Simulation summary

At the r2SCAN level, tetragonal Be2Si5N8 (P-42m, tetragonal) shows a compression modulus of 232 GPa. At the r2SCAN level, tetragonal Nb2Zn5Al (P4/mmm, tetragonal) shows a compression modulus of 136 GPa. According to r2SCAN, CaMg3Ti4O12 (R3) has a compression modulus of 168 GPa. According to r2SCAN, Cs2Au (Pbcn) has a compression modulus of 6 GPa. At the PBEsol level, tetragonal VBO4 (I-4, tetragonal) shows a compression modulus of 17 GPa. According to r²SCAN+U, cubic Rb2Ni2Cr3O12 (P2_13, cubic) has a compression modulus of 54 GPa. At the r2SCAN level, orthorhombic NiZn2 (Cmcm, orthorhombic) shows a compression modulus of 146 GPa. According to r2SCAN, TiNb2Cu (P4/nmm) has a compression modulus of 156 GPa.